## Cu3TaTe2Se2 (Cmm2, orthorhombic), temperature: 900, bands: hse06, carriers: electrons, doping: 19
strained cells' stresses (r2SCAN) results
longitudinal elastic stiffness given to AMSET: 68 GPa

## Ti4GeN3 (P6_3/mmc, hexagonal), (10-11) face
r²SCAN results
surface energy: 1.84 J/m²

## zinc blende ZnO
HSE results
electron Fermi-surface complexity factor calculated with the HSE06 hybrid functional: 1
smallest principal electron effective mass (HSE06): 0.25 mₑ
largest principal electron effective mass (HSE06): 0.25 mₑ
assured electron Fermi-surface complexity factor N_v*K* at the HSE06 level: 1
assured HSE06 electron DOS effective mass: 0.25 mₑ

## BaZrSe3 (P6_3, hexagonal)
r²SCAN results
bulk modulus B_0: 21 GPa

## NaGdFe2Ti4O12 (Pmmn, orthorhombic)
a learned potential, harmonic, on a structure that the potential relaxed and DFT didn't results
MLIP-predicted lowest ω_opt(Γ) (< 0 if imaginary): -151 1/cm
highest Γ-point phonon frequency without LO-TO splitting (machine-learning potential): 800 1/cm
MLIP-predicted frequency of the softest cell-doubling mode (negative for an unstable mode): -140 1/cm
wavenumber of the largest imaginary mode from a machine-learned force field (written as negative, 0 if absent): -151 1/cm
highest phonon frequency from a machine-learned interatomic potential: 800 1/cm

## Po2Te (P-3m1, trigonal)
G0W0@r2SCAN results
excited-electron lifetime at 2 eV from one-shot GW: 5.2 fs
inelastic mean free path (IMFP) of 2 eV electrons from G₀W₀: 6.0 nm
inelastic mean free path (IMFP) of 5 eV electrons from G₀W₀: 6.3 nm
G0W0 hole lifetime at 2 eV: 6.3 fs
inelastic mean free path (IMFP) of 2 eV holes from G₀W₀: 9.1 nm

## La2TiNbO3N3 (R3, rhombohedral)
r²SCAN results
magnetic moment per atom: 0.00 Bohr magnetons per atom

## Lu2Sc3Ge3 (P63/mcm)
GGA-PBEsol results
magnetic moment per atom: 0.00 Bohr magnetons per atom

## Lu2O3 (Ia-3, cubic), (1 1 1) face
r²SCAN results
E_vac − E_VBM: 5.68 eV

## MgZn4Be3Te8 (P1)
r²SCAN results
density: 5.17 g cm⁻³
energy above the convex hull of competing phases: 22 meV/atom
crystal binding energy relative to isolated atoms: 2.89 eV atom⁻¹

## BaPdCu (P-6m2, hexagonal)
r2SCAN+rVV10 results
cell volume per atom: 24.5 Å³/atom

## Pt2TiO6 (P2_12_12, orthorhombic)
r2SCAN+U, at 300 K with vibrations results
V(300 K) from r2SCAN+U including phonons: 10.79 Å³/atom